First-principles data

the KTlO (010) surface [C2/m] (film thickness 7.2 Å) was studied in r²SCAN, where its γ_surf equals 0.3 J m⁻².

copper gallium diselenide (CuGaSe2) [I-42m] was studied in PET-MAD-S 1.6 (machine-learned potential), where its bulk modulus B0 equals 31 GPa. As measured, CuGaSe2 (chalcopyrite, I-42d) has a bulk modulus of 71 GPa.

Within BLYP, the W2IrRh (100) surface [I4/mmm] (film thickness 5.8 Å) is found to have an E_vac − EF of 4.0 eV.

A neutral zinc antisite on the zirconium site (site 2 of 2) in ScZr4Zn5 [P4/mmm] (periodic cell with 40 atoms) was studied in vdW-DF-cx, where its density of states N(E) averaged over approximately EF ± 0.4 eV equals 0.729 states/eV per atom.